melt-quenched amorphous InGaZnO4 (quench rate 3 K/ps), O atom (neighbours Ga at 1.79 Å (which has 3 O), In at 2.14 Å (5 O), In at 2.25 Å (6 O); 1.99 Å from the defect) at an O vacancy (charge +2; the missing O was bonded to 1 In and 2 Ga; nearest metals Ga at 2.2 Å, In at 2.5 Å, Ga at 2.7 Å, Ga at 3.2 Å and In at 3.7 Å) by LAK ΔSCF on r2SCAN geometries (remark: not checked against measurements; a learned potential made the glass; includes a lasting rearrangement of the glass; without the cell's charged background, about 0.2 eV higher per unit of positive charge) → O 1s core-level binding energy shift relative to the O average in the defect-free film 0.45 eV
α-cristobalite SiO2 cut along the (101) plane and hydroxylated to 4.9 Q³ Si–OH groups per nm², etch step (*O)2TiF2 + HCl(g) → (*O)TiClF2 + *OH (HCl breaking the Ti-O back bond; once the site has reacted with 1 HF; Ti in place of the reacting Si atom; the site also has a dative bond to *OH), computational cell spanning 1.63 nm² in the surface plane by transition-state theory on rev-vdW-DF2//r2SCAN+rVV10 (remark: r2SCAN+rVV10 missed its lab check on barriers) → log10 reaction rate (s⁻¹ per free site, from gas, 1 Torr, 25 °C) -4.4, log10 reaction rate (s⁻¹ per free site, from gas, 1 Torr, 250 °C) -1.6, log10 reaction rate (s⁻¹ per free site, from gas, 1 Torr, 600 °C) 0.0, log10 of the forward rate constant (s⁻¹) at 25 °C, starting from the adsorbed reactant 0.7, log10 of the forward rate constant (s⁻¹) at 250 °C, starting from the adsorbed reactant 5.5, log10 of the forward rate constant (s⁻¹) at 600 °C, starting from the adsorbed reactant 8.0
Mo (No. 229), slip by 1/2[1-11] on the (110) plane, ε⊥ = −3% (tension positive), energies as enthalpies at the resulting constant normal stress by r2SCAN (remark: not checked against measurements) → γ_usf with in-plane atomic positions held fixed and relaxation along the plane normal 1780 mJ/m², position of the unstable stacking fault as a fraction of the slip vector (normal relaxation only) 0.5, maximum restoring stress, relaxation along the plane normal only 22.33 GPa
Cu (No. 225), decohesion at a (111) layer of interstitial hydrogen atoms, 9.04 H atoms/nm² (1 per 2 primitive surface cells), charge-neutral supercell, cleaved between atomic layers 2.06 Å apart by PBEsol on rescaled r2SCAN geometries (remark: not checked against measurements) → change in the work of rigid separation from the pure host value, per hydrogen atom -0.53 eV, rigid-block cohesive strength estimated at the separation of maximum traction in r2SCAN 19.4 GPa, peak traction change Δσ_max/σ_max,0 relative to the pure crystal (estimated at the r²SCAN peak opening) -17.6 %
the reactant complex of the gas-phase reaction CoCp(CO) + cyclo[NHSiH2NHSiH2] → CoH(cyclo[NSiH2NHSiH2])Cp(CO), triplet; second reactant: a molecular model of a silazane ring of two Si; surface modeled: silicon nitride by PW6B95-D3(BJ)//ωB97X-D3(BJ) (remark: not checked against measurements; a structure keeps a stray imaginary mode) → enthalpy relative to the separated reactants at 298 K -44.2 kJ/mol
TiI4/Ge(100)-p(2×2), clean surface with buckled dimers, undissociated, 0.78 molecules/nm² by rev-vdW-DF2//r2SCAN+rVV10 (remark: the same calculation in r2SCAN+rVV10 missed its lab check; the gap nearly closes, so it's sensitive to the cell and method) → ΔE_ads (negative means binding) -1.75 eV
hydrogen-passivated Si(100)-2×1 surface with one hydrogen atom on each dimer atom, etch step (*Si)2(*SiH)SiI + HI(g) → (*Si)2SiI2 + *SiH2 (HI breaking the Si-Si dimer bond), computational cell spanning 1.18 nm² in the surface plane by RPBE//r2SCAN+rVV10 (remark: not checked against measurements) → energy of the product state with respect to the non-interacting reactants 0.72 eV
porous OSG low-k dielectric (SiCOH) with Si:CH3 = 3:2 (represented by Si27C18O45H54), reaction Si-CH3 + NH3 → Si-NH2 + CH4 of one molecule with one Si-CH3 bond, at a typical Si–C linkage of 1.83 Å, target Si bonded to 3 O and 1 C, leaving C to 3 H and 1 Si, with Si–C–X angles of 110°, 110° and 112° by r2SCAN on r2SCAN+rVV10 geometries (remark: barely checked against measurements; the glass is a bond-switching model; probably about 0.2 eV too low, to judge by coupled cluster on molecules) → relative TS energy ΔETS (w.r.t. the gas-phase reactant and guest-free glass) 2.18 eV, barrier to reaction from the molecule's energetically most favourable state beside the bond 2.39 eV
CH3N(CH3)CHCHN(CH3)CH3 on Ni-terminated delta-Ni2Si(100) (axes b < a < c) by optB88-vdW//rev-vdW-DF2 (remark: the same calculation in rev-vdW-DF2 missed its lab check) → binding energy to the surface (negative if bound) -2.43 eV, formation energy w.r.t. CH4(g) + NH3(g) + H2(g) 4.31 eV
amorphous Ga-Zn oxide (Ga:Zn = 2:1), Ga atom (bonded to 4 O and 1 H; to 4 O without the defect; 1.87 Å from the defect) at an O vacancy holding two H (charge 0; as two H on metals; the missing O was bonded to 3 Ga; nearest metals Ga at 1.6 Å, Ga at 2.2 Å, Ga at 3.1 Å, Zn at 3.2 Å and Ga at 3.3 Å) by r2SCAN (remark: not checked against measurements; a learned potential made the glass; with the core hole its sign may differ) → initial-state chemical shift of the Ga 1s binding energy from its mean in the defect-free film 0.45 eV, initial-state ΔBE(Ga 1s) vs. the same atom without the defect 0.43 eV
the gas-phase dissociative electron attachment e⁻ + TiF2Cl → TiFCl + F⁻ by B2GP-PLYP-D3(BJ)//ωB97X-D3(BJ) (remark: not checked against measurements) → thermochemical threshold at 0 K 2.86 eV
gaseous trifluoroacetylacetone (enol) (Htfac), C atom (bonded to O and 2 C; C-O 1.31 Å, C-C 1.38 to 1.48 Å), isolated molecule by RPBE ΔSCF on r2SCAN+rVV10 geometries → C 1s core-electron binding energy (CEBE) relative to vacuum after calibration to a single measured line 293.38 eV, C 1s CLS relative to C coordinated to 4 H in an isolated CH4 molecule 2.54 eV
formation of CH3C(CH3)OH* and H* from CH3CH(CH3)OH* on the Ru(0001) slab with EtCp preadsorbed at a surface density of 1.9 nm⁻², 1.59 nm² of surface per periodic cell by optB88-vdW//rev-vdW-DF2 (remark: the same calculation in rev-vdW-DF2 missed its lab check on clean surfaces' barriers) → ETS − EIS, with the adsorbed reactant as initial state 1.15 eV
wet chemical oxidation of the Si-Si bond of SiH2(OH)-SiH2OH (Si cluster model) with aqueous H2O2, extra explicit H2O: 3, etchant: 1 mol/L, path: alternative to lowest found, mechanism: multistep oxidation by r2SCAN-D4/SMD//B3LYP-D4 (remark: this method missed its lab check) → largest free energy barrier at 25 °C measured from the reactants or any preceding minimum 57.8 kJ/mol
NiCuSb2 (No. 164) by PBEsol + Boltzmann transport (remark: the same calculation in r2SCAN missed its lab check) → EMFP at 295 K, ∥ a (ρλ product / phonon-limited resistivity) 13.3 nm, c-axis electron mean free path at 295 K, ρλ/ρph 11.7 nm, electron mean free path along [100], weighted by contribution to the current, at 295 K 14.1 nm, current-weighted electron mean free path along the c axis at 295 K 13.0 nm
amorphous carbon hydrogenated to 36 at.% H (model composition C96H54), one Ne atom, bottleneck of one cell, d(center–nearest atom) = 1.89 Å in the unperturbed host, guest–host d_min = 1.99 Å for Ne···H by r2SCAN+rVV10 (remark: the glass is a bond-switching model) → jump length across the barrier 4.3 Å, Δr_max of the glass atoms (initial to final state of the jump) 0.2 Å, ΔE‡ for that one hop from the shallower to the deeper site (coarser settings) 0.36 eV, activation energy for that single hop out of the deeper well (coarser computational settings) 0.42 eV